{"formula": "BiNi2AlO6", "sg": "Pbcm", "xc": "r²SCAN+U+rVV10", "formation energy per atom [eV per atom]": -1.62}
{"formula": "Y2CoTi2N5", "sg": "Cmcm", "xc": "r2SCAN", "formation energy per atom [eV per atom]": -1.50}